{"formula": "rhombohedral As5InSn4", "sg": "R3m, #160", "xc": "r2SCAN+rVV10 shifted to the HSE06 gap", "n_o(589 nm)": 3.88, "c-axis refractive index at 589 nm": 3.47}
{"formula": "triclinic C16H10BrNO2", "sg": "P-1, #2", "xc": "r2SCAN+rVV10 shifted to the HSE06 gap", "RI at 589 nm (vibration direction 18° from a)": 1.84, "refractive index (589 nm, 8° from c)": 1.85, "refractive index at 589 nm in a direction 32° from the b axis": 2.02}
{"formula": "monoclinic BeNa3O3", "sg": "P2_1/c, #14", "xc": "r2SCAN shifted to the HSE06 gap", "RI at 589 nm (vibration direction 6° from a)": 1.68, "n(589 nm) nearly ⊥ ab": 1.93, "n_b(589 nm)": 2.44}
{"formula": "monoclinic In4S4Si", "sg": "Cc, #9", "xc": "r2SCAN+rVV10 shifted to the HSE06 gap", "n_b(589 nm)": 3.13, "refractive index (589 nm, 8° from c)": 3.74, "n(589 nm) nearly ⊥ bc": 3.88}
{"formula": "monoclinic Bi2MnSe4", "sg": "C2/m, #12", "xc": "r2SCAN+rVV10 shifted to the HSE06 gap", "RI at 589 nm (vibration direction 35° from a)": 4.69, "refractive index (589 nm, 13° from c)": 4.80, "refractive index at 589 nm in a direction 17° from the b axis": 4.91}
{"formula": "AcI2Br", "sg": "Cmcm", "xc": "r2SCAN+rVV10 shifted to the HSE06 gap", "refractive index along the a axis at 589 nm": 2.17, "n_b(589 nm)": 2.09, "c-axis refractive index at 589 nm": 2.21}
{"formula": "monoclinic Cl8In2Mg3", "sg": "C2/m, #12", "xc": "r2SCAN+rVV10 shifted to the HSE06 gap", "c-axis refractive index at 589 nm": 1.85, "n_b(589 nm)": 1.86, "refractive index at 589 nm normal to the bc plane": 1.89}
{"formula": "rhombohedral InLaTe2", "sg": "R-3m, #166", "xc": "r2SCAN+rVV10 shifted to the HSE06 gap", "n_o(589 nm)": 3.81, "c-axis refractive index at 589 nm": 3.96}
{"formula": "orthorhombic O4TeZn", "sg": "Pbcn, #60", "xc": "r2SCAN shifted to the HSE06 gap", "refractive index along the a axis at 589 nm": 2.10, "n_b(589 nm)": 2.06, "c-axis refractive index at 589 nm": 2.11}
{"formula": "triclinic AsBrF6Pd", "sg": "P1, #1", "xc": "r2SCAN+rVV10 shifted to the HSE06 gap", "refractive index along the a axis at 589 nm": 0.64, "refractive index at 589 nm in a direction 24° from the b axis": 1.65, "refractive index (589 nm, 32° from c)": 1.75}
{"formula": "Na2HgThS4", "sg": "P2/m", "xc": "r2SCAN shifted to the HSE06 gap", "c-axis refractive index at 589 nm": 2.41, "refractive index at 589 nm normal to the bc plane": 2.63, "n_b(589 nm)": 2.71}
{"formula": "C4H32N2O20P4Zn", "sg": "P-1", "xc": "r2SCAN+rVV10 shifted to the HSE06 gap", "RI at 589 nm (vibration direction 34° from a)": 1.54, "refractive index (589 nm, 29° from c)": 1.54, "refractive index at 589 nm in a direction 13° from the b axis": 1.58}